DFT results

Task: estimate the HISS result for a H–Al defect pair (H_i–Al_Hf) in monoclinic HfO2 (net spin 1 μB at charge -1 and 0 μB at charge -2, in a metastable form at charge -2) (remark: one charge is never the lowest (negative U); a lower electronic state was found; depends on the cell's size; such values missed their lab check).
Answer: vertical photoionization energy for electron emission from charge state -2 0.96 eV